Within rMGGAC, PdAl₂(110) (Fm3̄m, #225) (18.7 Å thick) is found to have a density of states within about 0.2 eV of the Fermi energy of 0.357 states/eV per atom.
Within hybrid DFT (HSE06), a Bi dopant on a Sb site in Sb₂VO₅ (P1̄, #2) (1-in-8 replacement) is found to have a computed occupied-unoccupied gap of 3.258 eV, a total spin moment per cell of 0.000 Bohr magnetons and a highest spin magnetic moment among all atomic sites of 1.014 Bohr magnetons.
Within DFT (r2SCAN), Ta₃W₂Mo₃(010) (Immm, #71) (9.0 Å thick) (remark: doubtful) is found to have a density of states within about 0.2 eV of the Fermi energy of 0.561 states/eV per atom.
Ti₂NbPd(110) (P4/mmm, #123) (9.0 Å thick) was studied in DFT (r2SCAN), where its surface energy equals 2.10 J/m2.
Within DFT (r2SCAN), a neutral Co-on-Fe antisite (site 2 of 4) in CoFe (P4mm, #99) (calculated in a cell of 32 atoms) is found to have a density of states within about 0.4 eV of the Fermi energy of 0.528 states/eV per atom, a spin polarization near the Fermi level of -52.07 %, a total spin moment per cell of 75.13 Bohr magnetons and a highest spin magnetic moment among all atomic sites of 3.081 Bohr magnetons.
HfFeIrGa (F4̄3m, #216) was studied in DFT-PBEsol, where its heat of formation equals -0.59 eV/atom.
Within r2SCAN+D3(BJ), Se₁₈S₈I (P1, #1) (pair in the close arrangement) is found to have a computed largest energy gap near the Fermi level of 1.342 eV and a computed occupied-unoccupied gap of 1.342 eV.
A neutral Li-on-Mn antisite in LiZrMn2Se6 (P-3m1) (30-atom cell) was studied in hybrid DFT (HSE06), where its density of states within about 0.4 eV of the Fermi energy equals 0.230 states/eV per atom, its spin polarization near the Fermi level equals 86.42 %, its total spin moment per cell equals 15 Bohr magnetons and its highest spin magnetic moment among all atomic sites equals 4.068 Bohr magnetons.
A Bi dopant on a Cd site (site 4 of 5) in Cd₅HgTe₆ (P1, #1) (1-in-10 replacement) was studied in SCAN (remark: doubtful: it includes the strain energy of another functional's geometry), where its substitution energy E_sub equals 2.15 eV.
The (010) surface of SrSbO2Cl (P21/m) (6.2 Å film) was studied in DFT (r2SCAN), where its EA equals 1.68 eV.
Within hybrid DFT (HSE06), the (110) surface of NiCuAl2 (Fm-3m) (8.2 Å film) (remark: doubtful: it includes the strain energy of another functional's geometry) is found to have a surface energy of 1.44 J/m2.
Within hybrid DFT (HSE06), Ta₅Mn₄Fe(110) (P4/mmm, #123) (8.6 Å thick) (remark: doubtful) is found to have a WF of 4.63 eV.